Computed values

[MACE-MPA-0 (machine-learned potential)] orthorhombic CaTiO3 (Pnma), Ag substituting for Ti, 1 in 8: energy of substitution = 10.6 eV
[hybrid DFT (HSE06)] LiHoSe2 (R-3m), (11-20) surface, 4.0 Å film: maximum site-projected spin moment = 3.963 Bohr magnetons
[HISS] ZnSnGe2O6 (C2/c, No. 15), (001) face, 10.6 Å film: electron affinity χ = 3.0 eV
[optPBE-vdW] GaCu2Y2 (C2/c, No. 15), (100) face, 9.1 Å film: work function Φ = 3.1 eV